Formula	Symmetry	Case	Method	Remark	Result	experimental value
SnAs2O6	P-31m, #162	-	DFT (r2SCAN)	-	formation energy -1.3 eV/atom	-
NbZrBa2O6	R-3m, #166	-	DFT (r2SCAN)	-	bulk modulus 129 GPa	-
TaY2NaRb4O8	Cmce, #64	-	r²SCAN+rVV10	-	magnetic moment 0.0 μB/atom	-
Zn2Be8Se7S3	P1	(102) surface	r²SCAN+rVV10	-	surface energy 0.7 J/m2	-
Dy2O2S	P-3m1	-	DFT (r2SCAN)	-	shear modulus 73 GPa; Young's modulus 184 GPa	-
InTlCl2	P4mm, #99	(201)-oriented surface	r²SCAN+rVV10	-	surface energy 0.3 J/m2	-
VSbO5	P21/m	-	r²SCAN+rVV10	-	shear modulus 44 GPa; Young's modulus 108 GPa	-
LiNi2AlO6	C2/m	-	r²SCAN+U+rVV10	-	shear modulus 55 GPa; Young's modulus 138 GPa	-
Au2Bi4O9	P-421c, #114	(001)-oriented surface	DFT (r2SCAN)	-	ionization potential 4.9 eV	-
ScH2I	P-3m1, #164	-	DFT (r2SCAN)	-	volume 16 Å³/atom	-
W2Mg2Li2O9	P-3c1, #165	-	DFT (r2SCAN)	-	density 5.95 g/cm³; energy above competing phases 10 meV/atom; cohesive energy 5.79 eV/atom	-
Cs2HfSe3	C2/m	-	r²SCAN+rVV10	-	magnetic moment 0.0 μB/atom	-
Ir8Sr3Ge7Si	Amm2, #38	(001)-oriented surface	the study of adsorption in BEEF-vdW (on RPBE's structures)	-	spread of the adsorption energy of H over BEEF-vdW's ensemble 0.13 eV; spread of the adsorption energy of CO over BEEF-vdW's ensemble 0.12 eV; spread of the adsorption energy of H less that of CO over BEEF-vdW's ensemble 0.10 eV	-
AuCa2N	R-3m, #166	-	DFT (r2SCAN)	-	formation energy -0.9 eV/atom	-
L10 CdPd	-	-	DFT (r2SCAN)	-	shear modulus 46 GPa; Young's modulus 124 GPa	-
Al9InMg5Te20	I-4, #82	(210)-oriented surface	r²SCAN+rVV10	-	surface energy 0.6 J/m2	-
CdMgCs2F6	Fm-3m, #225	-	DFT (r2SCAN)	-	formation energy -3.1 eV/atom	-
Ta2SrBaO4N2	Cmc21, #36	-	r²SCAN+rVV10	-	volume 14 Å³/atom	-
BeAl2O4	Fd-3m	-	hybrid DFT (HSE06)	-	calculated band gap 8.7 eV	BeAl2O4 (Pnma): band gap 9.0 eV (approximate value)
Hf5SiN3	P3m1	-	DFT (r2SCAN)	-	density 12.39 g/cm³; energy above competing phases 195 meV/atom; cohesive energy 7.00 eV/atom; states at Fermi level 0.30 per eV per atom	-
YSc(BO3)2	R-3	(10-14) surface	DFT (r2SCAN)	about 0.9 eV more on a face of like energy	semilocal ionisation energy 7.15 eV; semilocal electron affinity 1.99 eV	-
C51S	R3, #146	-	hybrid DFT (HSE06)	-	density 3.58 g/cm³; energy above competing phases 278 meV/atom	-
Y23Ir20	P-1	-	DFT (r2SCAN)	-	bulk modulus 122 GPa	-
CdMg2Se3	Cc, #9	-	HSEsol	-	formation energy -1.2 eV/atom	-